Calculated properties

SnZrPb2O6 (space group I4mm) by MACE-MPA-0 (machine-learned potential) => atomic volume 15 Å³ per atom
Hf3Zr4N7 (space group C2/m), +2% biaxial strain in the (100) plane by PET-OMat-S (machine-learned potential) => strain energy per atom 12.07 meV atom⁻¹, mean biaxial stress (tension positive) 8.017 GPa
wurtzite GaAs (space group P63mc), -2.4% biaxial strain in the (0001) plane by Tersoff (force field) => minimum optical phonon frequency ω_min at the Γ point (imaginary modes negative) 87.94 cm^-1
Mo2BaAs2 (space group I4/mmm), in the BaCr2As2 lattice by DFT (r2SCAN) => electronic DOS in a window of about ±0.2 eV centered on the Fermi energy 0.558 states/eV per atom
WVC2 (space group Pmm2) by DFT (LDA) => electronic DOS in a window of about ±0.2 eV centered on the Fermi energy 0.704 states/eV per atom, Fermi-surface average of vF 3.115 10⁵ m/s
PtIrNi2Si2 (space group P3m1) by DFT (LDA) => ΔHf -0.5 eV per atom
BiSbTe2 (space group P3m1), -3.6% biaxial strain parallel to (0001) by PBE+D3(BJ) (remark: doubtful) => strain energy per atom 18.86 meV atom⁻¹
FePtCo (space group I4mm) by PET-OMat-S (machine-learned potential) => atomic volume 13 Å³ per atom
TiWO4 (space group Cmmm), under +2.25% shear between [100] and [010] by DFT-PBEsol => electronic DOS in a window of about ±0.2 eV centered on the Fermi energy 0.583 states/eV per atom, strain energy per atom 0.769 meV atom⁻¹, τ 1.018 GPa
ScGa3N4 (space group Pm-3m), +1% biaxial strain in the (110) plane by GFN1-xTB (tight binding) => atomic volume 10 Å³ per atom
PbS, two-dimensional (2D) nanosheet by HSE06@PBE => ionization energy 4.9 eV
BiSbSeTe2 (space group Imm2), +0.75% [100] uniaxial strain by DFT-PBE => cell parameter a 4.477 Å, b-axis lattice constant 6.283 Å, cell length c 22.34 Å, density 7.029 g cm⁻³, ⟨dNN⟩ 3.067 Å, shortest Sb nearest-neighbour distance 2.931 Å
Ni3Co3Cd2C2 (space group P-4m2) by DFT-PBEsol => density 9.152 g cm⁻³, ⟨dNN⟩ 2.050 Å, cell parameter a 3.790 Å, cell length c 7.599 Å, average Cd-site bond length (12 nearest neighbors) 2.682 Å
SmS (space group Fm-3m), +2% [110] uniaxial strain by DFT-PBEsol => density 6.522 g cm⁻³, ⟨dNN⟩ 2.843 Å, shortest Sm nearest-neighbour distance 2.843 Å, maximum distance from Sm to its first-shell neighbors 2.859 Å, average transverse strain -0.520 %; vs measured: unstrained SmS (Fm-3m): density = 5.69 g/cm³
β-AlLi (space group Fd-3m), -2% biaxial strain parallel to (111) by DFT-PBEsol => atomic volume 15 Å³ per atom
ordered Al0.5In1.5O3 (space group Pm) by DFT-PBE => average electron effective mass 0.16 mₑ